Y2Te3 (space group Fddd), (001) surface, 6.4 Å film by r2SCAN → surface energy γ 0.5 J m-2